{"compound": "amorphous phase of In-Ga-Zn-O with 2:1:2 cation stoichiometry", "system": "O atom (bonded to 2 In and 2 Ga; 2.90 Å from the defect) at an O vacancy holding two H (charge +2; as one H on metal and a hydroxyl; the missing O was bonded to 2 In and 1 Zn; nearest metals In at 1.8 Å, Zn at 2.5 Å, Zn at 2.7 Å, In at 2.8 Å and Zn at 3.2 Å)", "method": "DFT-r2SCAN", "remark": "such values missed their lab check; a learned potential made the glass; the structure isn't a minimum in HSE06; includes a lasting rearrangement of the glass", "¹⁷O QCC (C_Q) [MHz]": 2.52, "EFG asymmetry parameter η": 0.52}
{"compound": "indium gallium oxide (amorphous, 1 In per 1 Ga)", "system": "O atom (bonded to 1 In and 2 Ga at 1.88 to 2.15 Å), defect-free, quenched sample 6", "method": "LAK on r2SCAN geometries", "remark": "such values missed their lab check; a learned potential made the glass", "¹⁷O QCC (C_Q) [MHz]": 5.35}
{"compound": "indium zinc oxide (amorphous, 1 In per 1 Zn)", "system": "O atom (bonded to 2 In and 2 Zn at 2.00 to 2.29 Å), defect-free, quenched sample 6", "method": "LAK on r2SCAN geometries", "remark": "such values missed their lab check; a learned potential made the glass", "¹⁷O QCC (C_Q) [MHz]": -2.71}
{"compound": "amorphous Ga2O3", "system": "O atom (bonded to 3 Ga; 3.57 Å from the defect) at an O vacancy (charge +2; the missing O was bonded to 3 Ga; nearest metals Ga at 1.9 Å, Ga at 2.2 Å, Ga at 2.9 Å, Ga at 3.0 Å and Ga at 3.2 Å)", "method": "LAK on r2SCAN geometries", "remark": "such values missed their lab check; a learned potential made the glass; includes a lasting rearrangement of the glass", "¹⁷O QCC (C_Q) [MHz]": -3.86}